Cd4Zn4STe7 (P1, No. 1), neutral Cd monovacancy (site 3 of 4), 32 atoms per supercell, pure elements as reference / GGA-PBE / E_form 2.18 eV